DFT results

A vacancy of O in HfZrO4 (Pc) (polar orthorhombic phase, Hf and Zr in alternate (001) planes, charge +1, spin 1/2, on the O site with 1 Hf and 2 Zr at a mean 2.11 Å, about C1 symmetry, nucleus: O with 2 Zr at 2.14 to 2.15 Å and 2 Hf at 2.14 to 2.29 Å, 2.15 Å from the atom with the most spin) was studied in hybrid DFT (HSE06), where its ¹⁷O principal hyperfine coupling constant (smallest in magnitude) equals -11.3 MHz, its principal component of A(¹⁷O) with the second-largest magnitude equals -11.3 MHz, its principal component of A(¹⁷O) with the largest absolute value equals -17.4 MHz and its A_iso^core(¹⁷O) equals 1.37 MHz.
Within hybrid DFT (HSE06), C on Si's site next to a vacancy of Si in alpha-quartz SiO2 (P3221) (charge -3, spin 1/2, about C1 symmetry, nucleus: O with 1 Si at 1.58 Å, 2.26 Å from the atom with the most spin) (remark: HSE06, which gave the structure, may spread the hole too far) is found to have a ¹⁷O principal hyperfine coupling constant (smallest in magnitude) of -79.4 MHz, a principal component of A(¹⁷O) with the second-largest magnitude of -79.8 MHz, a principal component of A(¹⁷O) with the largest absolute value of -241 MHz and an A_iso^core(¹⁷O) of 44.6 MHz.
Within hybrid DFT (HSE06), N on O's site in θ-Al2O3 (C2/m) (charge 0, spin 1/2, on the O site with 3 Al at a mean 1.79 Å, about Cs symmetry, nucleus: O with 3 Al at 1.76 to 1.88 Å, 2.9 Å from the atom with the most spin) is found to have a ¹⁷O principal hyperfine coupling constant (smallest in magnitude) of -0.06 MHz, a principal component of A(¹⁷O) with the second-largest magnitude of -0.08 MHz, a principal component of A(¹⁷O) with the largest absolute value of -11.2 MHz and an A_iso^core(¹⁷O) of 2.80 MHz.
Within hybrid DFT (HSE06), tungsten substituting for hafnium in monoclinic HfO₂ (No. 14) (charge -1, spin 3/2, about C1 symmetry, nucleus: O with 2 Hf at 2.03 to 2.11 Å and 1 W at 2.11 Å, 2.11 Å from the atom with the most spin) is found to have a ¹⁷O principal hyperfine coupling constant (smallest in magnitude) of 0.16 MHz, a principal component of A(¹⁷O) with the second-largest magnitude of 2.05 MHz, a principal component of A(¹⁷O) with the largest absolute value of 5.14 MHz and an A_iso^core(¹⁷O) of 0.87 MHz.
Within hybrid DFT (HSE06), Li on Zn's site next to a vacancy of O in InGaZnO4 (P2/m) (Ga and Zn ordered in rows, charge 0, spin 1/2, on the O site with 3 In and 1 Zn at a mean 2.12 Å, about Cs symmetry, nucleus: O with 1 Ga at 1.98 Å and 3 In at 2.19 to 2.23 Å, 2.19 Å from the atom with the most spin, mean of 2 alike) (remark: this charge is never the stable one) is found to have a ¹⁷O principal hyperfine coupling constant (smallest in magnitude) of -69.4 MHz, a principal component of A(¹⁷O) with the second-largest magnitude of -70.6 MHz, a principal component of A(¹⁷O) with the largest absolute value of -99.4 MHz and an A_iso^core(¹⁷O) of 6.32 MHz.
Copper substituting for silicon in sinoite (Si₂N₂O) (charge +1, spin 2, about C1 symmetry, nucleus: O with 1 Si at 1.61 Å and 1 Cu at 1.78 Å, 1.78 Å from the atom with the most spin) was studied in hybrid DFT (HSE06), where its ¹⁷O principal hyperfine coupling constant (smallest in magnitude) equals -0.45 MHz, its principal component of A(¹⁷O) with the second-largest magnitude equals -12.8 MHz, its principal component of A(¹⁷O) with the largest absolute value equals -18.8 MHz and its A_iso^core(¹⁷O) equals 8.49 MHz.
Within hybrid DFT (HSE06), the nitrogen-vacancy pair (N_O–V_O) in monoclinic ZrO₂ (No. 14) (charge 0, spin 1/2, on the O site with 4 Zr at a mean 2.21 Å and the O site with 3 Zr at a mean 2.09 Å, about C1 symmetry, nucleus: O with 4 Zr at 2.17 to 2.29 Å, 6.12 Å from the atom with the most spin) is found to have a ¹⁷O principal hyperfine coupling constant (smallest in magnitude) of -7.93 MHz, a principal component of A(¹⁷O) with the second-largest magnitude of -7.94 MHz, a principal component of A(¹⁷O) with the largest absolute value of -10.8 MHz and an A_iso^core(¹⁷O) of 0.56 MHz.
An oxygen self-interstitial in cubic Y₂O₃ (No. 206) (charge +1, spin 1/2, about C1 symmetry, nucleus: O with 4 Y at 2.25 to 2.32 Å, 2.75 Å from the atom with the most spin) was studied in hybrid DFT (HSE06), where its ¹⁷O principal hyperfine coupling constant (smallest in magnitude) equals 2.34 MHz, its principal component of A(¹⁷O) with the second-largest magnitude equals 2.72 MHz, its principal component of A(¹⁷O) with the largest absolute value equals -8.38 MHz and its A_iso^core(¹⁷O) equals 2.85 MHz.
Within hybrid DFT (HSE06), Al on Ti's site in rutile TiO2 (P42/mnm) (charge 0, spin 1/2, about C1 symmetry, nucleus: O with 3 Ti at 1.95 to 1.96 Å, 2.73 Å from the atom with the most spin, mean of 2 alike) is found to have a ¹⁷O principal hyperfine coupling constant (smallest in magnitude) of 0.29 MHz, a principal component of A(¹⁷O) with the second-largest magnitude of 0.39 MHz, a principal component of A(¹⁷O) with the largest absolute value of -10.1 MHz and an A_iso^core(¹⁷O) of 2.77 MHz.
Nitrogen substituting for oxygen in wurtzite ZnO (No. 186) (charge +1, spin 1, about C1 symmetry, nucleus: O with 4 Zn at 1.96 to 1.99 Å, 3.12 Å from the atom with the most spin) was studied in hybrid DFT (HSE06) (remark: this charge is never the stable one), where its ¹⁷O principal hyperfine coupling constant (smallest in magnitude) equals 0.06 MHz, its principal component of A(¹⁷O) with the second-largest magnitude equals 0.22 MHz, its principal component of A(¹⁷O) with the largest absolute value equals -10.7 MHz and its A_iso^core(¹⁷O) equals 2.92 MHz.
Mn on Ga's site in β-Ga2O3 (C2/m) (charge +1, spin 3/2, on the Ga site with 6 O at a mean 2.00 Å, about Cs symmetry, nucleus: O with 2 Ga at 1.87 Å and 1 Mn at 1.89 Å, 1.89 Å from the atom with the most spin) was studied in hybrid DFT (HSE06), where its ¹⁷O principal hyperfine coupling constant (smallest in magnitude) equals 1.22 MHz, its principal component of A(¹⁷O) with the second-largest magnitude equals -4.18 MHz, its principal component of A(¹⁷O) with the largest absolute value equals 6.84 MHz and its A_iso^core(¹⁷O) equals 0.62 MHz.
Aluminum substituting for lanthanum in hexagonal La₂O₃ (No. 164) (charge -1, spin 1/2, about Cs symmetry, nucleus: O with 4 La at 2.32 to 2.43 Å, 2.43 Å from the atom with the most spin, mean of 2 alike) was studied in hybrid DFT (HSE06) (remark: the cell is far too small for this state), where its ¹⁷O principal hyperfine coupling constant (smallest in magnitude) equals 1.73 MHz, its principal component of A(¹⁷O) with the second-largest magnitude equals 1.91 MHz, its principal component of A(¹⁷O) with the largest absolute value equals -9.86 MHz and its A_iso^core(¹⁷O) equals 2.70 MHz.
Within hybrid DFT (HSE06), lithium substituting for indium in bixbyite In₂O₃ (charge -1, spin 1/2, on the In site with 6 O at a mean 2.19 Å, about C1 symmetry, nucleus: O with 3 In at 2.17 to 2.28 Å, with the most spin) (remark: this charge is never the stable one) is found to have a ¹⁷O principal hyperfine coupling constant (smallest in magnitude) of 78.0 MHz, a principal component of A(¹⁷O) with the second-largest magnitude of 78.6 MHz, a principal component of A(¹⁷O) with the largest absolute value of -304 MHz and an A_iso^core(¹⁷O) of 110 MHz.
Au on Si's site next to interstitial O in diamond cubic Si (Fd-3m) (charge 0, spin 1/2, about Cs symmetry, nucleus: O with 2 Si at 1.62 to 1.63 Å, part of the defect, 3.79 Å from the atom with the most spin) was studied in hybrid DFT (HSE06), where its ¹⁷O principal hyperfine coupling constant (smallest in magnitude) equals 0.99 MHz, its principal component of A(¹⁷O) with the second-largest magnitude equals 1.02 MHz, its principal component of A(¹⁷O) with the largest absolute value equals 1.25 MHz and its A_iso^core(¹⁷O) equals 0.02 MHz.